Computed values

We ran r²SCAN+SOC on p-type transport in MgS₂ in Pa3̄, #205 and found that its Seebeck coefficient α for a doping density of 1e+18/cm³ at 300 K is 654 uV/K, its Seebeck coefficient α for a doping density of 1e+19/cm³ at 300 K is 456 uV/K, its Seebeck coefficient α for a doping density of 1e+20/cm³ at 300 K is 259 uV/K and its Seebeck coefficient α for a doping density of 1e+21/cm³ at 300 K is 85 uV/K. When K₂Al₂Sb₂O₇ in P3̄m1, #164 is calculated with r2SCAN, the static k value is 7.1. We ran r2SCAN on Zr2TiNi4Sb4 in I-42m (at 600 K) and found that its cutoff frequency for 50% of the phonon heat transport in 100 nm grains is 69 cm^-1 and its cutoff frequency for 90% of the phonon heat transport in 100 nm grains is 155 cm^-1. We ran r²SCAN+SOC on SrCaZnAsP in Cmc2₁, #36 (remark: The undoped crystal's own electrons and holes change the coefficient by 10 μV/K or more up to 10¹⁸ per cm³ at 900 K, and the second set's often at heavier doping and lower temperature too. Those values hang on the gap, and on giving electrons and holes the same relaxation time. r2SCAN usually makes a gap too narrow. HSE06 gives these bands a gap of 1.39 eV) and found that its intrinsic σ/τ at 600 K is 0.00010 ×10¹⁸ per Ω m s and its intrinsic σ/τ at 900 K is 0.0067 ×10¹⁸ per Ω m s.